Formula  Space group  System  Theory  Remark  Result
zinc- and hafnium-codoped wurtzite AlN, with 25% and 25% of cation sites occupied, respectively  -  zero stress, one Al24Zn12Hf12N48 special quasirandom structure (SQS)  LDA  not checked against measurements  lattice parameter a 3.255 Å; lattice parameter c 4.991 Å
dissociation of C2H5* into C2H4* and H* on Si-terminated hexagonal MoSi2(10-11)  -  -  harmonic transition-state theory on optB88-vdW//rev-vdW-DF2  the same calculation in rev-vdW-DF2 missed its lab check on barriers; the surface itself rearranges  base-10 logarithm of the forward reaction rate constant in s⁻¹ at 200 °C -1.0; base-10 logarithm of the forward reaction rate constant in s⁻¹ at 300 °C 1.3; base-10 logarithm of the forward reaction rate constant in s⁻¹ at 400 °C 2.9; base-10 logarithm of the per-site reverse rate constant in s⁻¹ at 300 °C and unit coverages 0.6
β-silicon nitride  P63/m, hexagonal  Si_N-O_N pair, minimum-energy configuration at every charge state  r2SCAN  not checked against measurements  V_rel (q = -2, EF = VBM) 16.9 Å³; defect relaxation volume in charge state -2 at EF = E_CBM 12.3 Å³; linear strain dependence of the formation energy under in-plane biaxial tension on (001), defect charge -2, Fermi level pinned at the valence band edge -402 meV/%; lowest slope of formation energy vs. tensile strain among defect orientations, uniaxial stress along [100], charge -2, Fermi level at the valence band maximum -172 meV/%; maximum strain derivative of the defect formation energy over orientations, uniaxial tension along [100], charge state -2, Fermi level at the VBM -66 meV/%
the gas-phase dissociation TaF2Cl2 → TaFCl2 + F  -  -  B2GP-PLYP-D3(BJ)//ωB97X-D3(BJ)  not checked against measurements; a ground state's spin is unsure  bond strength (BDE, 0 K) 5.85 eV
IGZO  P2/m, monoclinic  Li_Zn-F_O pair, Ga and Zn ordered in rows, charge +1, spin 1/2, on the O site with 3 In and 1 Zn at a mean 2.12 Å, about Cs symmetry, nucleus: Ga with 5 O at 1.85 to 2.09 Å, 1.97 Å from the atom with the most spin, mean of 2 alike  HSE06  the isotropic part lacks core polarization  Fermi contact term for ⁶⁹Ga -67.0 MHz; ⁶⁹Ga anisotropic hyperfine parameter b (A∥ = a + 2b) -1.03 MHz
amorphous In-Ga-O with In:Ga = 1:2  -  12 non-hydroxyl O atoms (those within 4 Å of the defect) at interstitial H (charge +1; as a hydroxyl; nearest metals Ga at 2.5 Å, In at 2.6 Å, In at 2.6 Å, In at 2.9 Å and In at 2.9 Å)  r2SCAN  not checked against measurements; a learned potential made the glass; includes a lasting rearrangement of the glass; without the cell's charged background, about 0.2 eV higher per unit of positive charge  mean O 1s binding energy shift in the initial-state approximation, relative to the same atoms without the defect 0.06 eV
polar orthorhombic (Pca21) ZrO2 with Mg on 3.12% of the cation sites and compensating vacancies on 1.56% of the O sites  -  (001) film at +3% biaxial strain, one quasi-random Zr31MgO63 cell, single domain, axis 1 the long one and 3 along the polarization as counted from fluorite  r2SCAN  not checked against measurements  stiffness coefficient C11 100 GPa; stiffness coefficient C22 313 GPa; stiffness coefficient C33 321 GPa; stiffness coefficient C23 91 GPa; stiffness coefficient C13 24 GPa; stiffness coefficient C12 -1 GPa
dissociation of adsorbed CH2CH into adsorbed C2H2 and H on Mo/N-terminated β-Mo2N(001)  -  -  optB88-vdW//rev-vdW-DF2  the same calculation in rev-vdW-DF2 missed its lab check  activation energy (Ea) relative to the adsorbed reactant state 0.36 eV
hafnium silicate  I41/amd, tetragonal  H_i-Si_Hf pair, charge +1, C1 symmetry, local vibrational mode: the 3rd highest of 3, a bend or wag of H across its bond to O, in a phonon gap  HSE06 at r2SCAN's lattice  its lab check passed, but had no case like this  ω_harm 753 cm⁻¹
amorphous In-Ga-Zn oxide (In:Ga:Zn = 3:1:2)  -  O atom (neighbours Zn at 1.97 Å (which has 3 O), Zn at 1.99 Å (4 O), In at 2.18 Å (6 O), In at 2.26 Å (6 O); 3.05 Å from the defect) at an O vacancy (charge +1; the missing O was bonded to 3 In and 1 Zn; nearest metals Zn at 1.7 Å, In at 2.1 Å, In at 2.4 Å, In at 2.7 Å and In at 3.4 Å)  r2SCAN  not checked against measurements; a learned potential made the glass; it may ionize in a larger cell; this form is never the stable one in HSE06  ¹⁷O isotropic hyperfine coupling constant -55.6 MHz; smallest-magnitude ¹⁷O A-tensor principal component -46.5 MHz; ¹⁷O hyperfine principal value (intermediate in magnitude) -46.8 MHz; ¹⁷O hyperfine principal value (largest in magnitude) -73.3 MHz
Ga dangling bond (backed by three N) with added F near the interface of SiO2 on the polar faces of GaN  -  depth 0.7 Å in the GaN, Ga-polar (0001) face against SiO2, interface 1  HSE06  one site in one model; shallow levels aren't counted; a lower structure may be missing  lowest-energy charge state over the entire GaN bandgap 0.00 e
Ru  P63/mmc  Ti on Ru's site at the top of the slip by 1/3[-12-10] on (10-10)  r2SCAN  not checked against measurements; the reference site may not be converged  segregation energy at the site closest to the fault plane (negative = bound) -0.466 eV
the transition state in the aqueous cleavage of the Si-Ge bond of SiH2(GeH3)-GeH3 (a cluster model of SiGe) by acid hydrolysis with H3O⁺  -  3 further explicit waters, etchant at 1 mol/L, direct path with no adduct; at this point: Si-O forms, Si-Ge breaks and 2 H transfers  B3LYP-D4/C-PCM  -  interatomic distance r(Si-Ge) for the bond to the departing group 3.060 Å; imaginary frequency (absolute value) 434 cm⁻¹; forming Si–O bond distance 1.778 Å; attack angle relative to the bond to the leaving group 173 degrees
dried a-SiO2 with strained, exposed Si atoms and 1.4 free OH groups per nm²  -  O atom (bonded to H and C; accepting an H bond from O, donating an H bond to O) of intact adsorbed acetylacetone (enol), at a coverage of 0.69/nm²  r2SCAN on r2SCAN+rVV10 geometries  one small patch, and a learned potential made the glass; the surface is metastable, as it has a lower form; at best metastable, as a reacted form is lower  Bader charge on O in the ground state -1.25 e; Bader atomic charge q(O) in the core-hole final state, hole charge counted -0.75 e; ΔN_Bader of the adsorbate (core-hole state minus ground state, overestimates charge transfer) 0.14
interstitial hydrogen in amorphous gallium zinc oxide (Ga:Zn = 1:2)  -  sample average  HSE06 (relaxed in HSE06)  a learned potential made the glass; the activation energy is too high, to judge by measurements  percolation barrier for migration, referenced to the deepest site, charge +1 1.44 eV
clean W(110) surface  -  pinacolborane adsorbed, 1.13 nm² periodic slab model  RPBE//r2SCAN+rVV10  not checked against measurements  molecular adsorption energy, E(surface + molecule) − E(surface) − E(molecule) -0.39 eV